Crystal	Space group	Method	Remark	Result
silica (SiO2)	C2/m	r2SCAN+rVV10	-	hole self-trapping energy 0.44 eV; self-trapped hole level depth 1.78 eV
AlBeMgCuS4	Pc	r²SCAN	-	hole self-trapping energy 0.10 eV; self-trapped hole level depth 0.31 eV
Bi16Ge3Si9O49	P1	r²SCAN	-	hole self-trapping energy 1.52 eV; self-trapped hole level depth 3.09 eV
LuAP (LuAlO3)	Pnma	r²SCAN	-	hole self-trapping energy 0.45 eV; self-trapped hole level depth 1.37 eV
ZnV2O6	C2/m	r²SCAN	-	hole self-trapping energy 0.19 eV; self-trapped hole level depth 1.18 eV
CaSrO2	R-3m	r²SCAN	-	hole self-trapping energy 0.31 eV; self-trapped hole level depth 1.10 eV
Be5O4Te	P-421m	r2SCAN+rVV10	no self-trapped carrier was found	hole self-trapping energy 0.00 eV
SrNaSbO4	P21/c	r²SCAN	-	hole self-trapping energy 0.93 eV; self-trapped hole level depth 2.23 eV
B2ONF	Cmcm	r2SCAN+rVV10	-	hole self-trapping energy 0.18 eV; self-trapped hole level depth 0.68 eV
K15NaZn8Ge8O31(O2)	P1	r²SCAN	-	hole self-trapping energy 1.41 eV; self-trapped hole level depth 2.92 eV
Ba12Br5F19	P-62m	r²SCAN	-	hole self-trapping energy 0.96 eV; self-trapped hole level depth 2.98 eV
YAG (Y3Al5O12)	Ia-3d	r²SCAN	-	hole self-trapping energy 0.66 eV; self-trapped hole level depth 2.01 eV
bismuth triborate (BiB3O6)	Pca21	r²SCAN	-	hole self-trapping energy 0.55 eV; self-trapped hole level depth 2.05 eV
ε-bismuth oxide	Pccn	r²SCAN	-	hole self-trapping energy 0.24 eV; self-trapped hole level depth 0.92 eV
S4O11	P1	r2SCAN+rVV10	-	hole self-trapping energy 1.32 eV; self-trapped hole level depth 2.89 eV
AlBiO3	Pmc21	r²SCAN	no self-trapped carrier was found	hole self-trapping energy 0.00 eV
NbTlF6	R-3	r2SCAN+rVV10	-	hole self-trapping energy 0.95 eV; self-trapped hole level depth 2.55 eV
magnesium cyanamide (MgCN2)	R-3m	r²SCAN	-	hole self-trapping energy 0.18 eV; self-trapped hole level depth 1.34 eV
Sr15Sn(CN2)16	R3m	r²SCAN	-	hole self-trapping energy 1.20 eV; self-trapped hole level depth 2.53 eV
RbHTe2O6F2	P1	r2SCAN+rVV10	-	hole self-trapping energy 1.40 eV; self-trapped hole level depth 2.87 eV
SnTiHf2O8	P2	r²SCAN	-	hole self-trapping energy 0.70 eV; self-trapped hole level depth 1.93 eV
wollastonite (CaSiO3)	P-1	r²SCAN	-	hole self-trapping energy 1.14 eV; self-trapped hole level depth 2.58 eV
BaTe2O6	Cmcm	r²SCAN	-	hole self-trapping energy 0.72 eV; self-trapped hole level depth 1.81 eV
AuNa23Si12O36	P1	r²SCAN	-	hole self-trapping energy 1.32 eV; self-trapped hole level depth 3.17 eV